Computed values

HSE06 on r²SCAN+rVV10 geometries run on vertically stacked bilayer of PtSSe over PtS₂ (PtSSe ordered S-Pt-Se from below) in AbC AbC stacking, sites lettered from the bottom, anions in capitals, strained to a common lattice (remark: not checked against measurements) finished: calculated band gap = 1.47 eV
rev-vdW-DF2 run on hydroxyl-terminated MgO(111) (bridging OH, 13.1 nm⁻²), band of the Mo-O stretch of O bonded to three Mg and Mo (mixed with the symmetric Mg-O stretch of O bonded to three Mg and Mo; skeletal bend at Mg bonded to six O; one mode per cell) at the reacting site after the step O-H* + MoO2Cl2 → O-MoO2Cl* + HCl, 0.9 nm² cell (remark: such values missed their lab check in r2SCAN+rVV10; the product may have lower forms) finished: harmonic wavenumber = 743 cm-1
RPBE on rescaled r²SCAN geometries run on Cu in Fm-3m, cleavage through a sheet of Ir on Cu sites in the (100) plane, 3.92 Ir per nm² or 1 per 4 primitive cells of the plane, neutral cell, cut between atomic planes 1.79 Å apart (remark: the same calculation in r2SCAN missed its lab check) finished: change in the relaxed work of separation per Ir atom (its segregation energy from the crystal to the new surface, negative if it embrittles) = 0.65 eV, relative change in the relaxed work of separation (from the pure crystal's) = 15.5 %
harmonic transition-state theory on rev-vdW-DF2 run on the reaction SiH3CH3* → CH3* + SiH3* on Si-terminated Mo3Si(110) precovered with 17.7 F per nm², 1.35 nm² cell (remark: this method missed its lab check on clean surfaces' barriers; the surface itself rearranges; the layer rearranges into a higher form than its reference, and a lower one may exist; only an estimate, as no saddle converged) finished: log10 of the forward rate constant in s⁻¹ (200 °C) = -35.3, log10 of the forward rate constant in s⁻¹ (300 °C) = -27.4, log10 of the forward rate constant in s⁻¹ (400 °C) = -21.8, log10 of the backward rate constant in s⁻¹ (300 °C, per site at unit coverages) = 1.9, log10 of the reaction probability per collision from the gas (300 °C, if the layer doesn't block it) = -40.2
DD-r²SCAN run on cubic In₂O₃, Te-on-O substitution, net spin 0 μB at charge +6 and 1 μB at charge +5, in a metastable form at charge +6 (remark: it has rearranged away from the named sites; a lower state was found; one charge is never the lowest (negative U); an unsure charge correction; one vibration describes it poorly; such values missed their lab check) finished: Huang Rhys factor (charge +6, from the geometry of charge +5) = 51, effective phonon energy (charge +6, along the +6/+5 configuration coordinate) = 30 meV, effective phonon energy (charge +5, along the +6/+5 configuration coordinate) = 25 meV
r²SCAN ΔSCF run on β-Si3N4 in P63/m, Hf on Si's site next to a vacancy of N, charge -1, on the N site with 3 Si at 1.73 Å, atom: N with 2 Si at 1.68 to 1.69 Å and 1 Hf at 2.05 Å, 2.1 Å from the defect (remark: such values missed their lab check) finished: core-level N 1s binding-energy shift (relative to the same site in the perfect crystal) = -1.51 eV, core-level N 1s binding-energy shift (relative to the mean over N's sites in the perfect crystal) = -1.41 eV, initial-state part of the N 1s shift (relative to the same site in the perfect crystal) = -1.28 eV, final-state (screening) part of the N 1s shift (relative to the same site in the perfect crystal) = -0.23 eV
r²SCAN+rVV10 run on layered hexagonal (held flat) GaN with Zn on 37.5% of the cation sites and W on 12.5% of the cation sites, stress-free, one quasi-random Ga24Zn18W6N48 cell (remark: not checked against measurements; a structure has almost no gap, so the k-mesh may be too coarse; an electronic state is unsure) finished: energy relative to the wurtzite phase = 213.7 meV per formula unit
HSE06 run on B-Nb₂O₅, K-on-Nb substitution (remark: the host's gap is unsure) finished: transition level above valence band (-1/-2) = 1.94 eV, transition level below conduction band (-1/-2) = 2.14 eV, transition level above valence band (-2/-4) = 2.16 eV, transition level below conduction band (-2/-4) = 1.92 eV
r²SCAN+rVV10 on rescaled rev-vdW-DF2 geometries run on inward diffusive transport of hydrogen at the stepped (211)-oriented Rh surface, the most weakly bound atom of an adsorbed layer of 15.5 H atoms/nm² (11 per cell), with the others left on the surface, from its most stable site on the surface to that up to 2.15 Å deep (remark: not checked against measurements; the slab may have a lower magnetic state) finished: overall barrier (without zero-point energy) = 0.74 eV
r2SCAN run on amorphous In-Ga oxide (In:Ga = 1:2), H atom (neighbours Ga at 1.63 Å (which has 4 O), Ga at 1.74 Å (4 O); nearest O at 2.28 and 2.47 Å) at an O vacancy holding one H (charge +1; as H on metal; the missing O was bonded to 3 Ga; nearest metals Ga at 1.7 Å, Ga at 1.9 Å, Ga at 2.2 Å, In at 3.2 Å and Ga at 3.7 Å) (remark: such values missed their lab check, which had only other elements; a learned potential made the glass; includes a lasting rearrangement of the glass) finished: quadrupole coupling C_Q of ²H = 0.063 MHz, field-gradient asymmetry η = 0.67
r²SCAN+rVV10 run on bare (111)-oriented Al, band of the antisymmetric Mo-Cl stretch of Cl bonded to Al and Mo (mixed with the antisymmetric Al-Mo stretch of Mo bonded to four Al and four Cl; Al-Cl stretch of Cl bonded to Al and Mo; one mode per cell) at the reacting site after the step MoCl5 → MoCl4* + Cl*, 1.1 nm² cell (remark: such values missed their lab check in r2SCAN+rVV10; the product may have lower forms) finished: harmonic wavenumber = 324 cm-1
PBEsol on r²SCAN geometries run on single interstitial La atom in a-GeO₂, mean over cells' lowest sites (remark: not checked against measurements; a learned potential made the glass) finished: transition level above valence band (+3/+1) = 1.23 eV